DFT results

GGA-PBEsol gives the (0 0 1) facet of Ba4 I4 Te1 (C2/m, no. 12) (10.3 Å thick film) a specific surface energy of 0.14 J/m². HSE predicts that the (010) surface of Mg2PtPd3 (Cmmm) (12.1 Å film) (remark: doubtful: it includes the strain energy of another functional's geometry) has a specific surface energy of 1.34 J/m². HSE12s predicts that the (1 1 0) facet of Al5 Ni4 Ti1 (P4/mmm, no. 123) (6.0 Å thick film) (remark: doubtful: it includes the strain energy of another functional's geometry) has a specific surface energy of 1.86 J/m². HSE predicts that the (101̄0) facet of Au1 In1 Sc1 (P6̄2m, no. 189) (17.6 Å thick film) (remark: doubtful: it includes the strain energy of another functional's geometry) has a specific surface energy of 1.44 J/m². EAM (force field) predicts that the (1 1 0) facet of Co1 Fe1 Pt2 (Pmmm, no. 47) (6.5 Å thick film) has a specific surface energy of 2.45 J/m². r²SCAN predicts that the (110) surface of La5As4Bi (I4/mmm) (12.4 Å film) has a specific surface energy of 0.56 J/m². r²SCAN+D3(BJ)-ATM+SOC predicts that the (0 0 1) facet of Sc3 Se1 (Cmcm, no. 63) (4.2 Å thick film) has a specific surface energy of 1.71 J/m². TM gives the (001) surface of Cd2CuP2O8 (P-1) (19.5 Å film) (remark: doubtful: it includes the strain energy of another functional's geometry) a specific surface energy of 0.49 J/m². r²SCAN predicts that the (100) surface of U2Ir2In (P4/mbm) (3.8 Å film) (remark: doubtful: it includes the strain energy of another functional's geometry) has a specific surface energy of 1.60 J/m². PET-OMat-S (machine-learned potential) predicts that the (1 0 0) facet of Ba1 Ca1 La1 (P4/nmm, no. 129) (3.9 Å thick film) (remark: doubtful: a label or description may not fit the structure that was computed) has a specific surface energy of 0.39 J/m². vdW-DF3-opt2 predicts that the (001) surface of TiSe2 (Fd-3m) (7.5 Å film) has a specific surface energy of 0.55 J/m². WC gives the (0 1 0) facet of Ge4 Pt2 Rh1 (C2/m, no. 12) (8.4 Å thick film) (remark: doubtful: it includes the strain energy of another functional's geometry) a specific surface energy of 1.46 J/m². SevenNet-0 (machine-learned potential) predicts that the (10-10) surface of La3RhNi2Sn3 (P-62m) (19.2 Å film) has a specific surface energy of 0.82 J/m². HSE predicts that the (0 1 0) facet of Ag4 Al1 Au1 (Cmmm, no. 65) (6.3 Å thick film) (remark: doubtful: it includes the strain energy of another functional's geometry) has a specific surface energy of 0.99 J/m². r²SCAN gives the (11-20) surface of Ti3CoS6 (R-3) (11.5 Å film) a specific surface energy of 0.70 J/m². PET-OMAD-S (machine-learned potential) predicts that the (110) surface of CaZrIr2 (P4/mmm) (9.1 Å film) has a specific surface energy of 1.57 J/m². r²SCAN+D3(BJ)-ATM gives the (11-20) surface of VTlF2 (R-3m) (6.5 Å film) (remark: doubtful: it includes the strain energy of another functional's geometry) a specific surface energy of 0.75 J/m². HSE12s predicts that the (3 1 1) facet of L12 VRh₃ (4.5 Å thick film) (remark: doubtful: it includes the strain energy of another functional's geometry) has a specific surface energy of 2.44 J/m². r²SCAN predicts that the (1 1 0) facet of Au2 Ni1 Zn3 (P4/mmm, no. 123) (8.5 Å thick film) has a specific surface energy of 1.12 J/m². HSE12 gives the (0 0 1) facet of Ge1 O4 Sn1 (C2/m, no. 12) (7.4 Å thick film) (remark: doubtful: it includes the strain energy of another functional's geometry) a specific surface energy of 0.58 J/m². PET-MAD-S 1.6 (machine-learned potential) gives the (11-20) surface of Ta2CN (P3m1) (9.7 Å film) a specific surface energy of 1.81 J/m². HSE gives the (112̄0) facet of Au1 Br1 Ca2 O2 (R3̄m, no. 166) (9.4 Å thick film) a specific surface energy of 0.67 J/m². BEEF-vdW gives the (1 0 0) facet of Ac1 N4 V1 Zn2 (I4̄2m, no. 121) (13.4 Å thick film) (remark: doubtful: it includes the strain energy of another functional's geometry) a specific surface energy of 1.23 J/m². HSE gives the (1 1 0) facet of As2 Si1 Sr1 (I4̄2d, no. 122) (5.0 Å thick film) a specific surface energy of 0.51 J/m².